At the r²SCAN level, Ba2ScInO5 (space group Ima2) shows a magnetic moment per atom of 0.00 Bohr magnetons per atom.

At the r²SCANh level, bismuth gallium niobium sulfide (Bi7Ga16NbS32) (space group #79) (remark: the magnetic order is undecided) shows a magnetic moment per atom of 0.04 Bohr magnetons per atom.

According to HSE06, zinc palladium scandium oxide (Zn8PdSc15O32) (space group #12) (remark: the magnetic order is undecided) has a magnetic moment per atom of 0.02 Bohr magnetons per atom.

According to r²SCAN, intermetallic NbPt2Cu (space group #59) has a magnetic moment per atom of 0.00 Bohr magnetons per atom.